Simulation summary

monoclinic Ca$_{2}$HfTaN$_{4}$ in P2/m, No. 10, neutral Ca vacancy (site 2 of 2), relative to the pure elements, supercell of 32 atoms by PBEsol => E$_{form}$ 2.72 eV